clean NiSi(010) (Pnma setting, b the shortest axis), surface Ni atom (bonded to 4 Si, and to Si of the adsorbate; level with the adsorbate-free surface's top heavy atom) beside reacted Si2Cl6 (split into Cl4Si2 (on Ni and Si) and 2 × Cl (on Si)), surface coverage 0.89 nm⁻² / r2SCAN ΔSCF on r2SCAN+rVV10 geometries (remark: its lab check passed, but had no case like this; the thin slab distorts; the surface is metastable, as it has a lower form; other products may be lower) / binding energy offset of the nickel 2p3/2 photoemission peak from the substrate's own peak -0.02 eV / initial-state term of ΔEB(Ni 2p3/2) relative to the substrate line -0.04 eV / Ni 2p3/2 XPS shift due to final-state effects, measured from the substrate's own peak 0.02 eV